Computed values

NiFeMn<sub>2</sub> (Pmm2, no. 25), at a pressure of 4 GPa | LAK | volume: 10.5 Å³ per atom
ZrHfGe<sub>2</sub>O<sub>8</sub> (I-4m2, no. 119), (100) biaxial strain, ε = +0.8% | PBEsol | calculated smallest direct gap: 4.118 eV
RhVNb<sub>2</sub> (Ama2, no. 40) | HSE06 (remark: doubtful: it includes the strain energy of another functional's geometry) | formation energy: -0.36 eV per atom
PdPt<sub>3</sub>Si<sub>2</sub> (Cm, no. 8) | HSE06 (remark: doubtful: it includes the strain energy of another functional's geometry) | formation energy: -0.83 eV per atom
ZnCu<sub>2</sub>I<sub>3</sub>Cl (Cm, no. 8) | r2SCAN | hole mass (harmonic mean over directions): 0.806 m_e | highest zone-centre vibration of the computed cell: 236.3 cm⁻¹ | energy of mixing from Cu2ZnI4 and Cu2ZnCl4 in the P-42m structure: 16.67 meV/atom
MgGa4P4S (R3m) | PBEsol (remark: doubtful) | static dielectric constant: 11.7
AgNaSn2Cl6 (R3) | PBEsol (remark: without LO-TO splitting) | highest zone-center phonon frequency: 237 cm⁻¹
MnSrCs<sub>2</sub>I<sub>2</sub>Br<sub>4</sub> (I4/mmm, no. 139) | HSE06 | highest zone-centre vibration of the computed cell: 158.3 cm⁻¹ | largest spin moment on one atom: 4.664 μB
InZnAg (F-43m, no. 216) | PET-OMAD-S (machine-learned potential) | formation energy: 0.07 eV per atom
GaIrS (Pmn2<sub>1</sub>, no. 31) | PBEsol | bulk modulus: 152 GPa
Ir<sub>3</sub>Sc<sub>4</sub> (R-3m, no. 166) | SevenNet-l3i5 (machine-learned potential) | shear modulus (Hill average): 29.95 GPa | Young's modulus (Hill average): 82.62 GPa | elastic constant C11: 150.6 GPa | elastic constant C12: 99.06 GPa | elastic constant C13: 93.38 GPa | elastic constant C33: 153.8 GPa
In<sub>3</sub>Hf<sub>2</sub>Zn (P2/m, no. 10) | optPBE-vdW | volume: 21.0 Å³ per atom
InZr<sub>3</sub>B (Pm-3m, no. 221) | PET-MAD-S 1.6 (machine-learned potential) | formation energy: -0.48 eV per atom
Pd2InGa (Cmmm) | r2SCAN | lattice constant a: 4.354 Å | lattice constant b: 4.369 Å | lattice constant c: 6.726 Å | density: 10.31 g/cm³ | mean distance to the nearest neighbour: 2.692 Å | mean distance from Ga to its 8 nearest neighbours: 2.631 Å
LaIn (Imma) | LAK | density of states within about 0.2 eV of the Fermi level: 0.430 states/eV per atom | mean Fermi velocity: 5.313 10⁵ m/s
InAgAt<sub>4</sub> (I-4, no. 82), (001) biaxial strain, ε = +0.8% | r2SCAN0+SOC | calculated smallest direct gap: 2.106 eV
PbSn<sub>4</sub>GeSi<sub>2</sub> (Cm, no. 8), (001) biaxial strain, ε = +1.5% | PBEsol | lowest optical phonon at the zone centre (negative if imaginary): 21.00 cm⁻¹
HfNiCuIn (F-43m), -2% biaxial strain in the (001) plane | HISS+SOC | density of states within about 0.2 eV of the Fermi level: 0.272 states/eV per atom | mean Fermi velocity: 6.045 10⁵ m/s | energy relative to the unstrained cell: 7.456 meV/atom | mean in-plane stress, positive in tension: -3.775 GPa
SrInAgSe3 (Cmcm) | HSE12+SOC | volume: 24.9 Å³ per atom
grumiplucite (HgBi2S4) (C2/m) | PBEsol | lowest optical phonon at the zone centre (negative if imaginary): 18.10 cm⁻¹
SnCrGe (I4mm, no. 107) | PBEsol (remark: doubtful: it relaxed to a cell whose proportions differ from the given one's by over 8%) | volume: 16.0 Å³ per atom
Al<sub>2</sub>PtRu<sub>2</sub>Ti (Cmmm, no. 65) | r2SCAN | lowest optical phonon at the zone centre (negative if imaginary): 115.8 cm⁻¹
Sr<sub>3</sub>Ba<sub>3</sub>As<sub>4</sub>P<sub>2</sub> (P-62m, no. 189) | PET-OMAD-S (machine-learned potential) | shear modulus (Hill average): 20.44 GPa | Young's modulus (Hill average): 52.34 GPa | elastic constant C11: 63.84 GPa | elastic constant C12: 29.15 GPa | elastic constant C13: 27.23 GPa | elastic constant C33: 62.18 GPa
Mg6ZrO8 (Fm-3m) | vdW-DF2 | shear modulus (Hill average): 82.94 GPa | Young's modulus (Hill average): 202.5 GPa | elastic constant C11: 190.0 GPa | elastic constant C12: 86.05 GPa | elastic constant C44: 113.5 GPa